L21 Co2TaGa by DFT-PBE -> total magnetic moment per atom 0.50 μ_B/atom
Rb2Ni3O4 [R-3m] by DFT-r2SCAN -> total magnetic moment per atom 0.00 μ_B/atom
CsSi2O3N [I212121] by r2SCAN+rVV10 -> total magnetic moment per atom 0.00 μ_B/atom
Ba2Pb2Al2O7 [P-3] by DFT-r2SCAN -> total magnetic moment per atom 0.00 μ_B/atom